According to r2SCAN, Ca2TiSiSe2O12 (C2) has a formation energy referenced to the P312 phases of CaTiSeO6 and CaSiSeO6 of 5.695 meV per atom.